Computed values

Q: What does rVV10 give for an ultrathin sheet of HfS2 in R-3m (3 layers)?
A: The cleavage energy is 0.4 J m-2.